Computed values

| Crystal | Case | Functional | Remark | Infrared intensity per cell for polarization perpendicular to the surface [km/mol] |
|---|---|---|---|---|
| SiO2(101) (α-cristobalite, 4.9 single silanols/nm²) | band of the rock of CH3 bonded to C (the 2nd highest in wavenumber of 4 such; 4 modes per cell) at the reacting site after the step O-H* + Mo(NtBu)2(NMe2)2 → O-Mo(NtBu)2(NMe2)* + HNMe2, lateral cell size 1.6 nm² | GGA-PBEsol | not checked against measurements; the product may have lower forms | 2.2 |
| H/Si(100)-(2×1) at 1 ML coverage (one H on each dimerized Si) | band of the Si-H stretch of SiH bonded to three Si (one mode per cell) at the reacting site after the step Si-H* + SiMe3Cl → Si-SiMe3* + HCl, lateral cell size 1.2 nm² | rev-vdW-DF2 | not checked against measurements; the product may have lower forms | 12 |